Computed values

r²SCAN predicts that a Sn-for-Zn substitution in GaZnRu₂Sc₄ [R3̄m] (1 of 4 replaced) has a lattice constant a of 4.628 Å, a lattice constant c of 22.68 Å, a mean distance from the doped site to its 8 nearest neighbours of 2.906 Å and a change in volume per atom of 1.335 %.
r²SCAN predicts that a Na-for-Ca substitution in MnCrCaP₂ [I4̄m2] (1 of 5 replaced) has a density of states within about 0.4 eV of the Fermi level of 0.460 states/eV per atom, a spin polarisation near the Fermi level of -24.68 %, a net spin moment of the cell of 18.85 μB and a largest spin moment on one atom of 2.303 μB.
PBEsol gives ScInAl2N4 [C2/m] (remark: without LO-TO splitting) a highest zone-center phonon frequency of 652 cm⁻¹.
LAK gives a neutral Cd self-interstitial in ZnCd₅S₆ [Pm] (24-atom cell, μ_i = μ_i(pure element)) (remark: doubtful: it includes the strain energy of another functional's geometry) a formation energy of 3.78 eV.
r²SCAN+rVV10 gives neutral P on the As site (site 2 of 2) in In₇P₃As₄ [Imm2] (28-atom cell, μ_i = μ_i(pure element)) a formation energy of 0.02 eV.
r²SCAN+rVV10+SOC predicts that Sc₄CBiPb [Cmcm] (remark: doubtful: it includes the strain energy of another functional's geometry) has an energy of mixing from Sc4CPb2 and Sc4CBi2 in the I4/mmm structure of -6.101 meV/atom.
vdW-DF-C09 gives MoCu₄SO₁₀ [Cm] (remark: doubtful: it includes the strain energy of another functional's geometry) an energy of mixing from Cu2MoO5 and Cu2SO5 in the C2/m structure of 4.366 meV/atom.
HSE12s gives PtPdLa₄N₄ [Cmmm] (remark: doubtful: it includes the strain energy of another functional's geometry) an energy of mixing from La2PtN2 and La2PdN2 in the I4/mmm structure of -1.253 meV/atom.